Calculated properties

ScCu2Au2Sn (Imm2) was studied in optB88-vdW (remark: doubtful: the cell and its end members may not have kept one structure), where its energy of mixing ΔE_mix (reference states: ScCu₄Sn and ScAu₄Sn, both in space group F4̄3m) equals -39.42 meV per atom.